reaction of MoOCl3 with Si2H6 to form MoO(SiH3)Cl2 and SiH3Cl in the gas phase; r2SCAN-D4//ωB97X-D3(BJ) (remark: not checked against measurements); ΔH of reaction at 298 K -14.9 kJ mol⁻¹
reaction Rh(acac)3* → Rh(acac)2* + acac* on Al/Rh-terminated RhAl(110), acac: acetylacetonate; optB88-vdW//rev-vdW-DF2 (remark: this method puts whole depositions too far uphill); ΔrE for separately adsorbed species -2.17 eV
gaseous TaPhF4, name: tetrafluoro(phenyl)tantalum; ωB97X-D3(BJ); net Hirshfeld charge on the Ta atom 0.92 e; Hirshfeld charge on the phenyl ligand -0.05 e; lowest Hirshfeld partial charge on any F atom -0.22 e; most positive Hirshfeld charge on a single F atom -0.21 e
the reaction Mo((CH3)3CN)2(N(CH3)2)(NH3)* → Mo((CH3)3CN)2(NH3)* + N(CH3)2* on Mo/N-terminated β-Mo2N(001); r2SCAN+rVV10//rev-vdW-DF2 (remark: the same calculation in rev-vdW-DF2 missed its lab check; the program warned about an electronic state; the barrier may be too low, as DFT didn't follow the whole path); activation energy from the adsorbed reactant 0.97 eV
OH-covered monoclinic HfO2(-111) (2.3 terminal OH nm⁻², 2.3 bridging OH nm⁻²), band of the bend of OH bonded to two Hf and Mo (the higher in wavenumber of 2 such; one mode per cell) at the reacting site after the step Mo(CO)6 → Mo(CO)5* + CO, 1.3 nm² cell; r2SCAN+rVV10 (remark: such values missed their lab check in r2SCAN+rVV10; the product may have lower forms); harmonic vibrational wavenumber ν̃ 1249 cm⁻¹; harmonic wavenumber after deuteration (H → D) 900 cm⁻¹
clean W(110) surface, reaction HfCl4 → HfCl3* + Cl* at a full inhibitor layer of C6H6 (bound by C6H6 → C6H5* + ½ H2; 2.7 per nm²), 1.48 nm² cell; rev-vdW-DF2//r2SCAN+rVV10 (remark: not checked against measurements); energy of the adsorbed products relative to the separated reactants -0.38 eV
amorphous In-Ga-Zn-O (In:Ga:Zn = 2:1:2), O atom (bonded to 2 Ga and 1 Zn; to 1 In and 2 Ga without the defect; 2.82 Å from the defect) at an O vacancy (charge 0; the missing O was bonded to 1 In and 2 Ga; nearest metals Ga at 1.2 Å, In at 1.9 Å, Ga at 2.1 Å, Ga at 3.3 Å and Zn at 3.4 Å); LAK on r2SCAN geometries (remark: such values missed their lab check; a learned potential made the glass; it may ionize in a larger cell); ¹⁷O QCC (C_Q) 2.93 MHz
amorphous In-Ga-Zn oxide (In:Ga:Zn = 2:2:1), Zn atom (bonded to 4 O at 1.91 to 2.07 Å), defect-free, quenched sample 8; r2SCAN with semicore states (remark: such values missed their lab check; a learned potential made the glass); ⁶⁷Zn quadrupole coupling constant (C_Q) 19.8 MHz